Relaxed structures from a DFT study of an ordered monolayer of the carboxylic acid C13H23F3O2 (R-COOH → RCOO* + H*, R = 12,12,12-trifluorododecyl, H* on a surface anion) on bare rutile TiO2(110)

They can include metastable forms, forms that only their symmetry keeps from distorting, and reference structures, such as a clean host or a free molecule. Many lattices were held, and may come from another functional. Learned potentials proposed many of the starting structures, and made any amorphous part.

A slab (26 C, 6 F, 52 H, 43 O and 18 Ti atoms), relaxed in rev-vdW-DF2 with the first 27 atoms held:
145
Lattice="-8.5913 1.7433 0 1.4492 -6.9734 0 0 0 48" pbc="T T F"
H -6.449 -4.726 1
H -4.068 -2.983 1
H -1.687 -1.239 1
H -3.322 -5.462 1.433
H -0.941 -3.719 1.433
O -4.658 -3.648 1.391
O -2.277 -1.905 1.391
H -7.152 -0.232 1.433
O -8.488 1.582 1.391
O -0.466 -4.358 2.001
O -6.676 -0.872 2.001
O -4.296 0.872 2.001
O -5.202 -5.382 3.27
Ti -1.656 -5.23 3.27
O -2.821 -3.639 3.27
Ti -4.761 -3.487 3.27
Ti 0.725 -3.487 3.27
O -6.701 -3.335 3.27
O -0.441 -1.895 3.27
Ti -2.381 -1.743 3.27
O -4.321 -1.591 3.27
Ti -5.486 0 3.27
Ti 0 0 3.27
O -1.94 0.152 3.27
O -0.466 -4.358 4.538
O -6.676 -0.872 4.538
O -4.296 0.872 4.538
O -4.738 -3.49 5.308
O -2.363 -1.753 5.317
O -8.573 1.73 5.306
O -0.891 -6.26 6.544
Ti -5.932 -4.352 6.524
O -7.107 -2.779 6.544
Ti -0.458 -4.376 6.573
O -2.393 -4.215 6.555
Ti -3.545 -2.613 6.571
O -0.012 -2.471 6.553
O -4.721 -1.03 6.55
Ti -6.659 -0.87 6.588
Ti -1.168 -0.89 6.552
Ti -4.279 0.865 6.618
O -6.218 1.016 6.558
O -4.743 -3.496 7.859
O -2.366 -1.745 7.893
O -8.58 1.735 7.855
O -0.481 -4.361 8.534
O -6.657 -0.889 8.527
O -4.255 0.856 8.556
Ti -7.835 -1.819 9.704
O -5.177 -5.415 9.754
Ti -4.721 -3.5 9.794
O -6.693 -3.335 9.785
Ti -8.549 1.704 9.769
O -2.813 -3.63 9.917
O -0.433 -1.891 9.899
Ti -2.365 -1.725 9.864
O -4.338 -1.616 9.887
Ti -5.409 0.037 9.901
O -1.897 0.166 9.902
Ti -1.664 -5.266 9.995
O -2.862 -6.094 11.104
O -0.422 -4.331 11.113
O -6.715 -0.868 11.142
O -6.807 -5.085 11.848
O -5.001 -3.716 11.804
H -7.222 -0.354 11.804
H -0.663 -3.654 11.931
O -2.429 -1.658 11.863
C -5.937 -4.334 12.419
C -1.799 -1.963 12.933
O -0.853 -2.81 12.994
H -5.678 -1.98 13.609
H -3.665 0.197 13.59
H -0.545 -6.217 13.659
H -7.392 -2.415 13.66
C -6.033 -4.089 13.902
C -6.415 -2.615 14.134
C -2.24 -1.325 14.225
C -2.735 0.122 14.18
H -6.774 -4.772 14.347
H -5.046 -4.296 14.354
H -3.041 -1.981 14.624
H -1.399 -1.421 14.931
H -1.148 -4.257 15.219
H -6.077 -0.13 15.234
H -2.856 -4.7 15.288
H -7.797 -0.537 15.306
C -1.491 -6.357 15.616
C -6.478 -2.222 15.607
C -1.873 -4.887 15.767
C -6.82 -0.741 15.786
H -7.23 -2.842 16.134
H -5.506 -2.438 16.096
H -3.701 -0.017 16.116
H -0.551 -6.527 16.181
H -5.001 -5.18 16.851
H -1.452 -2.385 16.904
H -3.185 -2.715 17.03
H -8.171 1.409 17.002
C -1.918 -4.465 17.239
C -6.852 -0.296 17.247
C -7.173 1.188 17.433
C -2.199 -2.98 17.463
H -0.945 -4.716 17.709
H -5.871 -0.514 17.715
H -2.674 -5.071 17.777
H -7.593 -0.905 17.803
H -5.229 -3.266 18.523
H -1.65 -0.498 18.558
H -6.956 -3.6 18.695
H -3.383 -0.789 18.744
C -5.686 -5.349 18.897
C -2.156 -2.568 18.933
C -5.96 -3.859 19.107
C -2.39 -1.072 19.149
H -4.694 -5.595 19.321
H -1.172 -2.845 19.357
H -2.903 -3.148 19.509
H -7.865 1.029 19.48
H -5.375 -1.373 20.22
H -0.303 -5.56 20.263
H -2.045 -5.829 20.409
H -7.113 -1.659 20.402
C -5.888 -3.444 20.577
C -2.299 -0.653 20.616
C -1.068 -6.127 20.824
C -6.123 -1.949 20.794
H -4.9 -3.724 20.987
H -1.311 -0.943 21.021
H -6.628 -4.027 21.158
H -3.042 -1.221 21.208
F -0.569 -3.461 21.787
F -5.424 0.672 21.756
C -0.997 -5.748 22.306
F -2.628 -3.977 22.32
C -6.02 -1.577 22.276
F -7.506 0.322 22.322
C -6.228 -0.11 22.549
C -1.321 -4.301 22.571
H 0.016 -5.929 22.706
H -5.02 -1.833 22.667
H -6.757 -2.127 22.882
H -3.145 0.623 22.907
F -5.93 0.215 23.846
F -1.075 -3.946 23.87

A slab (26 C, 6 F, 52 H, 43 O and 18 Ti atoms), relaxed in rev-vdW-DF2 with the first 27 atoms held:
145
Lattice="7.142 5.2301 0 -3.8299 5.23 0 0 0 48" pbc="T T F"
H -3.136 5.734 1
H -0.756 7.477 1
H 1.625 9.221 1
H -0.01 4.998 1.433
H 2.371 6.741 1.433
O -1.346 6.812 1.391
H 4.751 8.485 1.433
O 1.035 8.555 1.391
O 3.415 10.299 1.391
O -1.915 2.615 2.001
O 0.466 4.358 2.001
O 2.846 6.102 2.001
Ti 0 0 3.27
Ti 2.381 1.743 3.27
O 0.441 1.895 3.27
Ti -0.725 3.487 3.27
Ti 4.761 3.487 3.27
O 2.821 3.639 3.27
O -1.89 5.078 3.27
Ti 1.656 5.23 3.27
O 5.202 5.382 3.27
O 0.491 6.821 3.27
Ti 4.037 6.973 3.27
O 2.871 8.565 3.27
O -1.915 2.615 4.538
O 0.466 4.358 4.538
O 2.846 6.102 4.538
O -3.81 5.212 5.307
O -1.422 6.962 5.303
O 0.959 8.709 5.315
O 0.042 2.455 6.541
O 2.429 4.199 6.536
O 4.8 5.938 6.543
Ti -2.622 6.09 6.515
Ti -1.901 2.6 6.614
Ti 0.48 4.346 6.578
O -1.457 4.498 6.566
Ti 2.867 6.09 6.579
O 0.929 6.244 6.552
Ti -0.227 7.84 6.557
O 3.305 7.986 6.563
Ti 2.136 9.57 6.575
O -1.425 6.969 7.848
O 0.009 0.009 7.856
O 0.951 8.701 7.891
O 0.513 4.346 8.526
O 2.875 6.084 8.55
O 5.232 7.808 8.546
O -1.862 5.047 9.747
Ti 1.717 5.198 9.728
O 0.471 1.915 9.791
Ti -3.803 5.203 9.786
Ti -1.425 6.929 9.762
Ti -0.749 3.41 9.867
O 2.823 3.611 9.895
O 5.229 5.365 9.903
O 0.496 6.798 9.89
O 2.908 8.572 9.878
Ti 0.954 8.695 9.877
Ti 4.104 6.976 10.003
O -1.879 2.626 11.097
O 0.464 4.395 11.148
O 2.828 6.095 11.136
O 0.265 0.218 11.813
H 0.059 5.044 11.761
O -1.672 6.693 11.836
O 0.985 8.674 11.834
H 2.303 6.464 11.986
C 1.143 0.924 12.415
C 0.905 7.995 12.926
O 1.49 6.889 13.102
H 0.656 3.305 13.411
H 4.429 5.424 13.536
H 2.874 3.461 13.605
H -0.848 2.428 13.71
C 0.946 1.206 13.88
C 3.898 3.38 14.013
C 0.193 2.542 14.063
H 0.379 0.381 14.338
C 4.366 4.779 14.431
H -1.896 6.503 14.36
H 5.386 4.72 14.859
H 0.049 7.927 14.876
H -0.071 5.103 15
H 2.39 5.41 15.009
H 3.839 7.452 15.016
H -1.557 4.245 15.45
C 0.229 3.027 15.512
C 3.403 5.381 15.451
C -0.489 4.361 15.711
H 1.282 3.131 15.833
C 3.78 6.788 15.902
H -0.218 2.262 16.176
H 3.344 4.718 16.338
H 4.791 6.778 16.355
H 1.776 7.385 16.441
H -0.715 6.98 16.641
H 3.221 9.453 16.555
C 2.781 7.361 16.905
C -0.363 4.905 17.137
H -2.169 6.097 17.119
H 0.707 5.035 17.383
C -1.097 6.227 17.358
C 3.141 8.754 17.412
H 2.699 6.672 17.77
H -0.749 4.152 17.852
H 4.146 8.728 17.878
H 4.959 4.112 17.953
H 6.362 6.179 18.167
H 2.492 3.622 18.301
C 2.132 9.294 18.423
H 1.052 2.714 18.771
C -0.954 6.774 18.778
C 2.122 2.855 19.01
C 6.328 5.434 18.986
H 0.118 6.927 19.006
H 2.04 8.573 19.259
H 0.206 0.164 19.412
H -1.312 6.017 19.5
H 4.334 5.968 19.633
H -1.385 2.795 19.91
H 1.893 5.458 19.977
C 5.353 5.9 20.064
C 2.27 3.374 20.441
H 0.466 4.589 20.56
C -1.413 2.012 20.691
H 3.345 3.495 20.667
C 1.554 4.699 20.706
H 5.304 5.131 20.859
H -0.399 1.948 21.123
H 1.903 2.609 21.149
H 3.706 7.683 21.351
F -2.171 4.757 21.49
F 1.502 7.497 21.545
C 4.721 7.632 21.772
C 1.844 5.192 22.127
H 2.93 5.307 22.274
C -2.156 3.733 22.412
C 1.214 6.514 22.479
F -0.145 6.468 22.556
H 4.713 6.887 22.586
H 1.491 4.464 22.876
F -0.934 3.775 23.031
F 4.053 9.282 23.355
F 1.664 6.989 23.679

A slab (13 C, 3 F, 27 H, 28 O and 12 Ti atoms), relaxed in rev-vdW-DF2 with the first 18 atoms held:
83
Lattice="4.7614 3.4867 0 -3.8299 5.23 0 0 0 48" pbc="T T F"
H -3.136 5.734 1
H -0.756 7.477 1
H -0.01 4.998 1.433
H 2.371 6.741 1.433
O -1.346 6.812 1.391
O 1.035 8.555 1.391
O -1.915 2.615 2.001
O 0.466 4.358 2.001
Ti 0 0 3.27
Ti 2.381 1.743 3.27
O 0.441 1.895 3.27
Ti -0.725 3.487 3.27
O 2.821 3.639 3.27
O -1.89 5.078 3.27
Ti 1.656 5.23 3.27
O 0.491 6.821 3.27
O -1.915 2.615 4.538
O 0.466 4.358 4.538
O -3.809 5.209 5.313
O -1.417 6.967 5.314
O 0.04 2.448 6.53
Ti -1.89 2.602 6.545
Ti -2.607 6.095 6.533
O 2.43 4.198 6.56
O -1.462 4.498 6.56
O 0.929 6.248 6.586
Ti -0.227 7.838 6.551
Ti 0.483 4.343 6.683
O 0.022 0.018 7.876
O -1.444 6.954 7.868
O -1.852 2.609 8.545
O 0.475 4.303 8.557
O 0.535 6.796 9.745
O 2.82 3.616 9.813
Ti -3.77 5.19 9.794
Ti 1.75 5.234 9.83
Ti -1.404 6.964 9.786
O -1.868 5.071 9.943
O 0.491 1.881 9.971
Ti -0.736 3.394 9.953
O 2.837 6.073 11.076
O 0.468 4.411 11.202
H 0.003 5.063 11.769
O -1.055 7.056 11.849
O 0.68 8.514 11.815
C -0.228 7.857 12.421
H -2.478 3.558 13.672
C 3.457 2.834 13.907
H 2.699 3.637 14.01
H 0.427 0.613 14.113
H -0.826 7.156 14.335
C 0.919 8.453 14.62
C -2.806 3.843 14.69
H -0.154 2.808 14.83
H -1.098 5.115 15.054
H 1.488 6.427 15.135
C -1.603 4.257 15.538
H 4.496 3.543 15.647
C -0.58 3.154 15.791
H 1.949 2.054 16.195
H -1.093 2.274 16.23
H 1.102 4.434 16.251
H -1.968 4.637 16.513
C 0.543 3.605 16.729
C 1.519 2.495 17.112
H 0.353 6.896 17.234
H 0.964 1.676 17.61
H 3.108 3.881 17.617
H 0.099 4.033 17.648
C 2.65 2.962 18.031
C -0.101 7.128 18.218
H 2.545 6.272 18.305
H -0.574 6.192 18.562
H -3.29 4.984 18.891
H 2.232 3.241 19.017
C 1.001 7.521 19.204
C 2.06 6.42 19.285
H 1.595 5.461 19.568
F -0.939 4.369 20.057
F -0.647 2.198 20.234
H 0.565 7.698 20.202
C -1.604 3.183 20.284
F -2.056 3.234 21.567

A slab (13 C, 3 F, 27 H, 28 O and 12 Ti atoms), relaxed in rev-vdW-DF2 with the first 18 atoms held:
83
Lattice="-6.2106 3.4867 0 -4.7614 -3.4867 0 0 0 48" pbc="T T F"
H -10.278 0.504 1
H -7.898 2.247 1
H -7.152 -0.232 1.433
H -4.771 1.511 1.433
O -8.488 1.582 1.391
O -6.107 3.325 1.391
O -6.676 -0.872 2.001
O -4.296 0.872 2.001
Ti -2.381 -1.743 3.27
O -4.321 -1.591 3.27
O -9.032 -0.152 3.27
Ti -5.486 0 3.27
Ti 0 0 3.27
O -1.94 0.152 3.27
O -6.651 1.591 3.27
Ti -3.105 1.743 3.27
O -6.676 -0.872 4.538
O -4.296 0.872 4.538
O -10.956 -0.007 5.316
O -8.571 1.743 5.315
Ti -6.662 -0.875 6.541
Ti -9.76 0.873 6.539
O -4.725 -1.032 6.559
O -8.597 -0.721 6.554
O -2.338 0.714 6.565
O -6.23 1.016 6.556
Ti -7.375 2.616 6.555
Ti -4.281 0.871 6.678
O -10.944 -0.006 7.879
O -8.579 1.729 7.876
O -6.666 -0.864 8.538
O -4.306 0.887 8.553
Ti -2.394 -1.701 9.792
Ti -10.949 -0.001 9.81
O -1.94 0.171 9.759
O -6.633 1.587 9.844
Ti -7.802 -1.696 9.888
O -4.299 -1.598 9.932
O -9.036 -0.147 9.948
Ti -5.556 -0.009 9.881
O -6.657 -0.888 11.067
O -4.249 0.818 11.198
O -2.177 -1.426 11.831
H -3.804 0.159 11.772
O -6.471 3.273 11.865
C -7.362 2.562 12.433
H -7.325 0.179 13.093
C -7.226 2.207 13.89
C -7.06 0.67 14.043
H -5.996 0.434 14.221
H -3.388 1.631 14.201
H -6.389 2.769 14.33
H -1.947 -0.963 14.39
H -8.98 0.375 14.973
C -7.929 0.071 15.147
C -7.851 -1.457 15.192
H -6.798 -1.768 15.342
H -4.163 -0.554 15.391
H -7.648 0.489 16.135
H -5.02 1.709 16.116
C -3.966 1.414 16.284
C -3.877 -0.11 16.366
H -2.822 -0.406 16.537
H -4.978 -2.683 16.614
H -5.806 -0.411 17.302
H -3.686 1.845 17.263
C -4.752 -0.704 17.469
C -4.659 -2.228 17.573
H -3.603 -2.527 17.711
H -7.11 2.167 17.906
H -4.47 -0.252 18.441
H -1.803 0.961 18.557
C -5.503 -2.799 18.713
C -6.83 2.657 18.857
F -7.889 -0.082 19.086
H -5.779 2.384 19.058
H -5.207 -2.318 19.666
H -2.577 -1.148 19.771
C -7.724 2.132 19.984
C -7.601 0.651 20.216
F -6.34 0.28 20.602
H -1.268 -0.862 20.94
F -8.459 0.208 21.187

A slab (13 C, 3 F, 27 H, 28 O and 12 Ti atoms), relaxed in rev-vdW-DF2 with the first 18 atoms held:
83
Lattice="4.7614 3.4867 0 -3.8299 5.23 0 0 0 48" pbc="T T F"
H -3.136 5.734 1
H -0.756 7.477 1
H -0.01 4.998 1.433
H 2.371 6.741 1.433
O -1.346 6.812 1.391
O 1.035 8.555 1.391
O -1.915 2.615 2.001
O 0.466 4.358 2.001
Ti 0 0 3.27
Ti 2.381 1.743 3.27
O 0.441 1.895 3.27
Ti -0.725 3.487 3.27
O 2.821 3.639 3.27
O -1.89 5.078 3.27
Ti 1.656 5.23 3.27
O 0.491 6.821 3.27
O -1.915 2.615 4.538
O 0.466 4.358 4.538
O -3.803 5.23 5.317
O -1.439 6.965 5.315
O 2.417 4.198 6.545
Ti 0.484 4.357 6.542
O 0.914 6.246 6.539
Ti -0.238 7.845 6.536
O 0.043 2.46 6.574
O -1.456 4.512 6.571
Ti -2.618 6.101 6.56
Ti -1.906 2.613 6.672
O -1.416 6.975 7.883
O 0.935 8.698 7.874
O 0.506 4.389 8.534
O 2.816 6.099 8.551
O 0.437 1.909 9.745
Ti 2.372 1.794 9.809
Ti -0.67 3.543 9.813
O -1.883 5.067 9.82
Ti -3.802 5.243 9.796
Ti 1.587 5.222 9.943
O 2.85 3.64 9.955
O 0.505 6.84 9.968
O 0.465 4.317 11.054
O -1.85 2.589 11.196
O 2.106 1.563 11.825
H -1.379 1.961 11.783
O 0.253 0.268 11.878
C -2.533 6.006 12.426
H -0.402 4.659 13.072
H -0.113 6.254 13.739
C -2.176 5.612 13.841
C -0.67 5.316 13.916
H -2.784 4.736 14.117
H 1.504 3.728 14.248
H 1.378 1.208 14.526
H 1.86 5.295 14.976
C 1.302 4.352 15.142
C -0.196 4.661 15.208
H 3.547 2.728 15.425
H -0.758 3.721 15.38
H -0.409 5.31 16.08
H 3.897 4.299 16.155
C 3.339 3.354 16.315
C 1.842 3.655 16.387
H 1.288 2.709 16.552
H 1.742 6.9 16.685
H 1.637 4.278 17.28
H -2.666 5.015 17.348
C 1.524 7.573 17.536
C 0.032 7.891 17.572
H -0.539 6.958 17.738
H -0.97 2.51 18.021
H 3.648 3.298 18.452
H -0.705 4.133 18.684
C 2.011 6.933 18.835
C -1.245 3.184 18.853
H 1.468 5.983 19.005
F 1.149 1.518 19.271
H 1.748 7.593 19.683
C -0.798 2.569 20.181
F 1.404 3.51 20.164
C 0.686 2.341 20.267
H 3.477 5.081 20.349
H -1.069 3.224 21.026
F 1.056 1.762 21.45
